DFT results

- single Ru adatom on Mo(110) with 0.25 ML Ge substituted into the top layer: r2SCAN+rVV10 (remark: the added element's arrangement is assumed) adatom–surface-atom exchange energy -0.925 eV
- single Co adatom on Ta(110) with 0.25 ML In substituted into the top layer: r2SCAN+rVV10 (remark: functionals disagree on its spin; the added element's arrangement is assumed) adatom–surface-atom exchange energy -0.761 eV
- single Ru adatom on W(110) with 0.25 ML Mg substituted into the top layer: r2SCAN+rVV10 (remark: the added element's arrangement is assumed) adatom–surface-atom exchange energy -0.811 eV
- one adsorbed Ta atom on an Cu(100) substrate: r2SCAN+rVV10 (remark: functionals disagree on its spin) adatom–surface-atom exchange energy -1.466 eV